Calculated properties

ordered MoTe₀.₅S₀.₅Se (space group R3m), 2:2 superlattice / r²SCAN+rVV10 (remark: doubtful: it includes the strain energy of another functional's geometry) / energy of formation: -0.7 eV per atom
wurtzite GaSb / PET-MAD-S 1.6 (machine-learned potential) / energy of formation: -0.2 eV per atom [lab value: GaSb (F-43m): formation enthalpy = -41.8 kJ/mol (298 K)]
AlPS2Se2 (space group P-4) / PET-MAD-S 1.6+D3(BJ) (machine-learned potential) / energy of formation: -0.6 eV per atom
ZrHfCN (space group P4/mmm) / SCAN (remark: doubtful: it includes the strain energy of another functional's geometry) / energy of formation: -1.6 eV per atom